DFT results

Crystal & Symmetry & System & Theory & Remark & Result \\
\hline
AlTaO4 & I41/a & at 600 K & r2SCAN & - & lattice thermal conductivity along the a axis 5.0 W/m·K; b-axis lattice thermal conductivity 5.0 W/m·K; lattice thermal conductivity along the c axis 4.2 W/m·K \\
Mn1 Rh1 Ti2 & No. 123 & - & r2SCAN & - & ħω_p 2.7 eV; Fermi velocity v$_{F}$ (rms) 0.46 ×10⁶ m/s; logarithmic moment ω$_{ln}$ of the Eliashberg function 25 meV; λ-weighted rms phonon frequency √⟨ω²⟩ 28 meV; Eliashberg function moment 2∫ω α²F(ω) dω 67 meV²; energy below which phonons contribute 50% of the EPC constant λ 25 meV \\
CaTeO4 & Pbcn & holes & r2SCAN with spin–orbit coupling & The holes are so heavy that they may hop rather than move in bands, which the calculation assumes & Seebeck coefficient at 300 K and a carrier concentration of 1e+18 cm⁻³ 713 μV/K; Seebeck coefficient at 300 K and a carrier concentration of 1e+19 cm⁻³ 515 μV/K; Seebeck coefficient at 300 K and a carrier concentration of 1e+20 cm⁻³ 319 μV/K; Seebeck coefficient at 300 K and a carrier concentration of 1e+21 cm⁻³ 141 μV/K \\
NiGeSbO6 & P-31c & - & r2SCAN+U & may be too low, without LO-TO splitting & upper limit of the phonon spectrum 727 1/cm \\
Ba(OH)$_{2}$·H$_{2}$O & No. 26 & electron transport & HSE06 with spin–orbit coupling & - & maximum S²σ/τ at 300 K 2.9 ×10¹⁰ W/(m K² s); maximum S²σ/τ at 600 K 8.1 ×10¹⁰ W/(m K² s); maximum S²σ/τ at 900 K 14 ×10¹⁰ W/(m K² s) \\
La4 N5 Y1 & No. 79 & for T = 300 K & r2SCAN & - & phonon frequency at 50% of cumulative κ$_{lat}$ (grain size 100 nm) 84 1/cm; phonon frequency at 90% of cumulative κ$_{lat}$ (grain size 100 nm) 297 1/cm \\
B & Pnnm & holes & r2SCAN with spin–orbit coupling & - & Seebeck coefficient at 900 K and a carrier concentration of 1e+18 cm⁻³ 734 μV/K; Seebeck coefficient at 900 K and a carrier concentration of 1e+19 cm⁻³ 536 μV/K; Seebeck coefficient at 900 K and a carrier concentration of 1e+20 cm⁻³ 341 μV/K; Seebeck coefficient at 900 K and a carrier concentration of 1e+21 cm⁻³ 170 μV/K \\
Al2 Mo1 O9 Sr3 & No. 164 & for T = 300 K & r2SCAN & - & lattice thermal conductivity along the a axis 8.3 W/m·K; b-axis lattice thermal conductivity 8.3 W/m·K; lattice thermal conductivity along the c axis 8.2 W/m·K \\
Cr2 Ni1 O4 & No. 46 & - & r2SCAN+U & - & percent change in lattice parameter a per 1% change in volume 0.17; percent change in lattice parameter b per 1% change in volume 0.51; percent expansion of the c axis for 1% volume expansion 0.32 \\
La1 Mg2 N4 V1 & No. 31 & for T = 600 K & r2SCAN & - & percentage ratio of third-order to harmonic forces under classical thermal sampling 21; percentage contribution of four-phonon processes to the scattering of heat-carrying phonons 7; wave-like tunneling share of κ$_{L}$ in percent 13 \\
La7 Ni3 & No. 186 & - & r2SCAN & - & Drude plasma frequency in the a direction 1.6 eV; Drude plasma energy ħω_p in the c direction 2.1 eV \\
Mg1 Te2 Zn1 & No. 122 & - & r2SCAN+rVV10 & - & average on-site harmonic force constant for magnesium 83 N/m; average on-site harmonic force constant for zinc 83 N/m; average on-site harmonic force constant for tellurium 109 N/m \\
Ga1 Li2 Pd1 & No. 216 & - & r2SCAN & - & ħω_p 7.6 eV; Fermi velocity v$_{F}$ (rms) 0.94 ×10⁶ m/s; density of states at the Fermi level for both spins 0.34 per eV per atom; Eliashberg coupling constant λ 0.44; transport electron-phonon coupling constant 0.45; energy below which phonons contribute 50% of the transport coupling constant λ$_{tr}$ 13 meV \\
TlWBr6 & C2/c & - & r2SCAN+U+rVV10 & - & total magnetic moment per atom 0.00 μ_B/atom \\
As2 Au1 La2 O1 & No. 12 & - & r2SCAN & has imaginary modes; may be too low, without LO-TO splitting & upper limit of the phonon spectrum 391 1/cm \\
Cl2 In2 O5 Ra3 & No. 139 & for T = 300 K & r2SCAN & - & phonon frequency at 50% of cumulative κ$_{lat}$ (grain size 100 nm) 58 1/cm; phonon frequency at 90% of cumulative κ$_{lat}$ (grain size 100 nm) 334 1/cm \\
Pt5 Se4 & No. 14 & - & PBEsol & - & temperature coefficient of resistivity at 300 K 0.36 % per K; 77 K resistivity 3.9 μΩ cm; 8 nm wire resistivity at 300 K along the best of three axes 49 μΩ cm; electronic mean free path λ at T = 300 K weighted by contribution to the current 13 nm; τ$_{Drude}$ (300 K) 19 fs; electronic thermal conductivity LσT at 300 K (Wiedemann–Franz) 33 W/m·K \\
ferrielectric CuInP$_{2}$S$_{6}$ & - & - & r2SCAN+rVV10 and r2SCAN & - & elastic stiffness constant C$_{46}$ 1.4 GPa \\
Co3S4 & Fd-3m & at 600 K & r2SCAN & - & heat-carrier mean free path (median) 70 nm; median group velocity of heat-carrying phonons 3.5 km s⁻¹; median phonon scattering time for heat-carrying modes 18 ps \\
ZnHfO3 & R-3c & electrons & r2SCAN with spin–orbit coupling & - & Seebeck coefficient at 900 K and a carrier concentration of 1e+18 cm⁻³ -526 μV/K; Seebeck coefficient at 900 K and a carrier concentration of 1e+19 cm⁻³ -330 μV/K; Seebeck coefficient at 900 K and a carrier concentration of 1e+20 cm⁻³ -150 μV/K \\
Ba5HfN4F2 & Amm2 & - & r2SCAN & without LO-TO splitting & highest-frequency Γ mode without LO–TO splitting 654 1/cm \\
MgScRhO4 & Imma & - & r2SCAN & - & Mg–O nearest-neighbor distance 1.95 Å; Rh–O nearest-neighbor distance 2.07 Å; Sc–O nearest-neighbor distance 2.09 Å \\
Ag2 Ge1 S4 Sn1 & No. 31 & for T = 300 K & r2SCAN & - & heat-carrier mean free path (median) 33 nm; median group velocity of heat-carrying phonons 1.7 km s⁻¹; median phonon scattering time for heat-carrying modes 18 ps \\
O4 Pb2 Si1 & No. 2 & electron transport & HSE06 with spin–orbit coupling & - & Seebeck coefficient at 300 K and a carrier concentration of 1e+18 cm⁻³ -571 μV/K; Seebeck coefficient at 300 K and a carrier concentration of 1e+19 cm⁻³ -376 μV/K; Seebeck coefficient at 300 K and a carrier concentration of 1e+20 cm⁻³ -204 μV/K; Seebeck coefficient at 300 K and a carrier concentration of 1e+21 cm⁻³ -58 μV/K \\